DFT results

We ran PET-OMat-S (machine-learned potential) on Mo1 N2 Ti1 (P3m1) and found that its ΔEf is -1.01 eV atom⁻¹.
When Nb1 Sb2 Ta1 (P1) (P1 configuration, 56% heteroatomic pairs) is calculated with PBEsol, the theoretical density is 10.38 g/cc, the average distance from each atom to its closest neighbor is 2.771 angstrom, the unit cell dimension a is 6.597 angstrom, the b is 7.377 angstrom and the length of lattice vector c is 8.275 angstrom.
We ran GFN1-xTB (tight binding) on Ge4 Si1 Sn3 (P3m1) and found that its V/N is 27.0 Å^3/atom.
When Cd3 Cu1 O4 (C2/m) is calculated with PBE+D3(BJ) (remark: doubtful: it includes the strain energy of another functional's geometry), the ΔEf is -0.84 eV atom⁻¹.
We ran PW91 on Li2 Ni1 O4 Zr1 (C2/m) (uniaxially strained by -0.8% along [010]) and found that its V/N is 10.0 Å^3/atom.
When KLiNb2O6 (R3) is calculated with HSE06@PBE, the calculated energy gap is 4.46 eV.
We ran PBE+D3 on B2 N1 P1 (P-6m2) and found that its V/N is 12.6 Å^3/atom.
When CoF2 (P42/mnm) (-3.6% biaxial strain in the (001) plane, other dimensions held) is calculated with r²SCAN, the total magnetic moment per atom is 0.00 Bohr magnetons per atom.
When Pd5 Zn5 Zr2 (Cm) is calculated with PET-OMat-S (machine-learned potential) (remark: without LO-TO splitting), the maximum zone-center phonon frequency (no LO-TO splitting) is 308 1/cm.
We ran PET-OMAD-S (machine-learned potential) on Cd2 S1 Se1 (I212121) and found that its ΔEf is -0.60 eV atom⁻¹.
When Hg1 Te2 Zn1 (P-4m2) (uniaxially strained by -4.5% along [001]) is calculated with PBE, the unit cell dimension a is 4.593 angstrom, the length of lattice vector c is 6.143 angstrom, the theoretical density is 6.677 g/cc, the average distance from each atom to its closest neighbor is 2.726 angstrom, the shortest bond length from Te to its first coordination sphere is 2.688 angstrom and the d_max from Te to its first coordination shell is 2.843 angstrom.
When Al8 S3 Se3 Te2 (P3m1) is calculated with PBE+D3(BJ) (remark: without LO-TO splitting), the maximum zone-center phonon frequency (no LO-TO splitting) is 464 1/cm.
When S1 Se3 Ta1 W1 (P3m1) ((0001) biaxial strain, ε∥ = +1.5%, ε⊥ = 0) is calculated with PBE+D3(BJ), the calculated energy gap is 0.00 eV.
We ran PBEsol on wurtzite boron monoarsenide (P63mc) ((0001) biaxial strain, ε∥ = +2.4%, ε⊥ = 0) and found that its average distance from each atom to its closest neighbor is 2.094 angstrom, its shortest bond length from B to its first coordination sphere is 2.094 angstrom and its d_max from B to its first coordination shell is 2.103 angstrom.
We ran RPBE on Ag1 O1 Rb1 (I4/mmm) and found that its calculated energy gap is 1.53 eV.
We ran PBE on Li2BiAsF12 (P-1) and found that its calculated energy gap is 2.83 eV.
When Al1 B1 P2 (P3m1) is calculated with PET-OMat-S (machine-learned potential), the V/N is 16.1 Å^3/atom.
When As1 Br1 V1 (P3m1) (+2% [1-100] uniaxial strain, lateral dimensions fixed) is calculated with PBE+D3(BJ), the density of states within about 0.2 eV of the Fermi energy is 0.710 states/eV per atom, the mean Fermi velocity ⟨vF⟩ is 1.929 10⁵ m/s, the spin polarization near EF is 34.12 %, the maximum spin magnetic moment on a single atom is 0.791 μ_B, the E(ε) − E(0) is 1.780 meV atom⁻¹ and the uniaxial stress (tension positive) is 1.392 GPa.
We ran PET-OMat-S (machine-learned potential) on Bi1 Fe2 O6 Ru1 (R3) and found that its wavenumber of the lowest-lying optical phonon at the Brillouin zone centre (negative if imaginary) is 105.4 1/cm.
We ran optB88-vdW on As1 Li2 N1 Pb1 (P4/mmm) and found that its wavenumber of the lowest-lying optical phonon at the Brillouin zone centre (negative if imaginary) is -52.38 1/cm.
When Ca1 Co2 O6 Sn1 (R32) (at 3 gigapascals) is calculated with LDA, the V/N is 9.5 Å^3/atom.
We ran LDA on B2 N3 Sb1 (P63/mmc) and found that its density of states within about 0.4 eV of the Fermi energy is 0.376 states/eV per atom.
We ran BLYP on Fe2PtNi (Pmmm) and found that its density of states within about 0.2 eV of the Fermi energy is 0.589 states/eV per atom, its mean Fermi velocity ⟨vF⟩ is 4.310 10⁵ m/s, its spin polarization near EF is -46.30 % and its maximum spin magnetic moment on a single atom is 2.686 μ_B.
We ran PBE+D3(BJ) on Mo1 S2 Se2 Sn1 (P3m1) (+0.8% (0001) biaxial strain) and found that its unit cell dimension a is 3.460 angstrom, its length of lattice vector c is 12.12 angstrom, its theoretical density is 5.771 g/cc, its average distance from each atom to its closest neighbor is 2.560 angstrom, its shortest bond length from Sn to its first coordination sphere is 2.577 angstrom and its d_max from Sn to its first coordination shell is 2.689 angstrom.
When Bi1 N4 Nb1 Zn2 (Pm) (-0.75% (010) biaxial strain) is calculated with PBEsol, the V/N is 13.0 Å^3/atom.
We ran SevenNet-0 (machine-learned potential) on Co3NiC2 (Pm) and found that its bulk modulus is 271 GPa.
We ran PBE on B2 AlRu (Pm-3m) and found that its density of states within about 0.2 eV of the Fermi energy is 0.813 states/eV per atom and its mean Fermi velocity ⟨vF⟩ is 5.455 10⁵ m/s.
We ran PBEsol on zinc-blende cadmium(II) sulfide ((110) biaxial strain, ε∥ = +1.5%, ε⊥ = 0) and found that its me* is 0.11 mₑ. In the lab, unstrained CdS (wurtzite, P63mc) shows an electron mass of 0.205 m_e (single crystal, exciton magneto-absorption).
We ran HSE06@PBE on Lu1 O7 Si2 Y1 (C2/m) ((100) biaxial strain, ε∥ = -1.5%, ε⊥ = 0) and found that its calculated energy gap is 6.82 eV.
We ran PBEsol on Ga3 In2 N6 Sc1 (P31m) and found that its me* is 0.19 mₑ.
We ran PBE on O5 Pb2 W1 (Pnma) and found that its ΔEf is -1.69 eV atom⁻¹.
When titanium orthosilicate (Cmmm) (+1.5% (010) biaxial strain) is calculated with rigid-ion Morse (force field), the V/N is 9.6 Å^3/atom.